Formula  System  Theory  Remark  ¹⁷O quadrupolar coupling constant C_Q [MHz]
a-InGaZnO4 at a low density of 5.53 g/cm³  O atom (bonded to 2 In and 2 Ga at 1.90 to 2.26 Å), defect-free, quenched sample 8  HSE06 on r²SCAN geometries  such values missed their lab check; a learned potential made the glass  2.38